{"formula": "orthorhombic TiMo intermetallic", "sg": "#59", "case": "(100) surface plane, 6.6 Å film", "xc": "hybrid DFT (HSE06)", "work function Φ [eV]": 4.70}
{"formula": "Pt2Se3Te", "case": "neutral Pt vacancy (next to 4 Se and 2 Te) in a sheet, 24-atom cell", "xc": "HSE06+D3(BJ)", "remark": "doubtful", "work function Φ [eV]": 5.51}
{"formula": "trigonal ordered Zr0.5Ti0.5N", "sg": "#164", "case": "(10-10) surface plane, 9.0 Å film", "xc": "DFT (LDA)", "work function Φ [eV]": 4.04}
{"formula": "trigonal Zr6CO2", "sg": "#162", "case": "(10-10) surface plane, 19.5 Å film", "xc": "DFT-PBEsol", "work function Φ [eV]": 3.12}
{"formula": "LaY4Al2 intermetallic", "case": "film with its surfaces parallel to the (11-20) planes, about 8 Å thick (on the ordered crystal's own axes)", "xc": "mBEEF", "work function Φ [eV]": 3.44}
{"formula": "tetragonal CuInSn intermetallic", "sg": "#131", "case": "(101) surface plane, 10.9 Å film", "xc": "DFT-PBEsol", "work function Φ [eV]": 4.22}
{"formula": "WRh3", "sg": "Pmmn", "case": "(001) surface, 14.2 Å film", "xc": "rev-vdW-DF2", "work function Φ [eV]": 5.03}
{"formula": "L12 YPd3", "sg": "Pm-3m", "case": "(111) surface, 7.0 Å film", "xc": "DFT-PBEsol", "work function Φ [eV]": 4.20}
{"formula": "Ag2CuSnTe4", "sg": "I-42m", "case": "(100) surface, 6.1 Å film", "xc": "hybrid DFT (HSE06)", "work function Φ [eV]": 5.35}
{"formula": "tetragonal La3Zn2 intermetallic", "sg": "#139", "case": "(101) surface plane, 7.3 Å film", "xc": "DFT-PBEsol", "remark": "doubtful: this method may have relaxed the cell to another structure than the given one", "work function Φ [eV]": 3.37}
{"formula": "tetragonal Fe2Al intermetallic", "sg": "#141", "case": "(001) surface plane, 5.6 Å film", "xc": "DFT (r2SCAN)", "work function Φ [eV]": 4.45}
{"formula": "monoclinic Ti2TaW2Mo4 intermetallic", "sg": "#12", "case": "(001) surface plane, 13.4 Å film", "xc": "EV93", "work function Φ [eV]": 4.02}